Computed values

tetragonal MgFeF₆ (P4₂nm)
functional: r2SCAN+U
density: 3.30 g cm⁻³
formation energy with respect to competing phases: 44 meV/atom

orthorhombic SrSm₂BeO₅ (Ama2)
functional: r2SCAN meta-GGA
density: 7.17 g cm⁻³
formation energy with respect to competing phases: 41 meV/atom

RbAc2CuSe4 (Cmcm)
functional: r2SCAN+rVV10
density: 6.10 g cm⁻³
formation energy with respect to competing phases: 32 meV/atom
E_coh: 4.74 eV/atom

cubic Cs₄TiS₄ (P4̄3m)
functional: DFT (PBE)
density: 3.36 g cm⁻³
E_coh: 3.55 eV/atom

monoclinic RbNa₃GeO₃ (P2₁)
functional: r2SCAN meta-GGA
density: 2.91 g cm⁻³
formation energy with respect to competing phases: 91 meV/atom
E_coh: 3.55 eV/atom

triclinic Tl₂SnS₃ (P1̄)
functional: r2SCAN meta-GGA
density: 6.24 g cm⁻³
formation energy with respect to competing phases: 2 meV/atom
E_coh: 3.22 eV/atom
lab value: Tl2SnS3 (monoclinic, C2/m): density = 6.3 g/cm³ (calculated from lattice parameters, X-ray density)

VMnB4 (P6/mmm)
functional: r2SCAN meta-GGA
density: 5.31 g cm⁻³
formation energy with respect to competing phases: 24 meV/atom
E_coh: 5.99 eV/atom
total density of states (TDOS) at E_F: 0.30 per eV per atom

rhombohedral TlSmTe₂ (R3̄m)
functional: r2SCAN+rVV10
density: 7.17 g cm⁻³
formation energy with respect to competing phases: -44 meV/atom
lab value: density = 7.08 g/cm³ (α-NaFeO2 type, X-ray density)

triclinic MnVO₂F₄ (P1)
functional: r2SCAN+U
density: 3.65 g cm⁻³

monoclinic Sr₂NiIrO₆ (P2₁/c)
functional: r2SCAN+U
density: 7.12 g cm⁻³
formation energy with respect to competing phases: -40 meV/atom

hexagonal boron trioxide (P6₁)
functional: r2SCAN meta-GGA
density: 3.22 g cm⁻³
formation energy with respect to competing phases: 86 meV/atom
E_coh: 6.64 eV/atom
lab value: B2O3 (amorphous): density = 1.844 g/cm³ (291 to 298 K); B2O3 (phase not stated): cohesive energy = 3145.7 kJ/mol (298 K, enthalpy of atomisation at 298.15 K)

SrCuIO6 (R3)
functional: r2SCAN+rVV10
density: 4.90 g cm⁻³
E_coh: 3.92 eV/atom

ScZrGe3 (Pmmn)
functional: r2SCAN meta-GGA
density: 6.34 g cm⁻³
E_coh: 4.99 eV/atom
total density of states (TDOS) at E_F: 0.443 per eV per atom

tetragonal Pd₂HgIn (P4/mmm)
functional: r2SCAN meta-GGA
density: 12.55 g cm⁻³
formation energy with respect to competing phases: 31 meV/atom
E_coh: 3.17 eV/atom
total density of states (TDOS) at E_F: 0.34 per eV per atom

EuCO3 (R-3c)
functional: r2SCAN meta-GGA
density: 4.93 g cm⁻³
formation energy with respect to competing phases: 56 meV/atom
E_coh: 6.00 eV/atom

rhombohedral Sm₃Tl₄ (R3̄)
functional: DFT (PBE)
density: 10.50 g cm⁻³
formation energy with respect to competing phases: 1 meV/atom
total density of states (TDOS) at E_F: 0.70 per eV per atom

orthorhombic SrMnO₂ (Cmc2₁)
functional: r2SCAN+U
density: 5.02 g cm⁻³
formation energy with respect to competing phases: 17 meV/atom

tetragonal Mn₂BeAs₂ (P4₂/nmc)
functional: r2SCAN+rVV10
density: 5.05 g cm⁻³
formation energy with respect to competing phases: 103 meV/atom
E_coh: 3.66 eV/atom

monoclinic YPt₂Sn₂ (P2₁/m)
functional: r2SCAN meta-GGA
density: 10.56 g cm⁻³
E_coh: 5.27 eV/atom
total density of states (TDOS) at E_F: 0.30 per eV per atom

orthorhombic PrCo₅P₃ (Cmcm)
functional: DFT (PBE)
density: 7.44 g cm⁻³
total density of states (TDOS) at E_F: 0.76 per eV per atom

cubic Li₁₁Pd₂Pt₃ (Pm3̄m)
functional: r2SCAN meta-GGA
density: 6.69 g cm⁻³
formation energy with respect to competing phases: 45 meV/atom
E_coh: 3.06 eV/atom
total density of states (TDOS) at E_F: 0.27 per eV per atom

half-Heusler ZrRuSb
functional: r2SCAN meta-GGA
density: 8.29 g cm⁻³
E_coh: 5.51 eV/atom
total density of states (TDOS) at E_F: 1.32 per eV per atom

LaLuO2F2 (P2/c)
functional: DFT (PBEsol)
density: 7.20 g cm⁻³

tetragonal TiPt₂Zn (I4/mmm)
functional: r2SCAN meta-GGA
density: 14.26 g cm⁻³
E_coh: 5.29 eV/atom
total density of states (TDOS) at E_F: 0.15 per eV per atom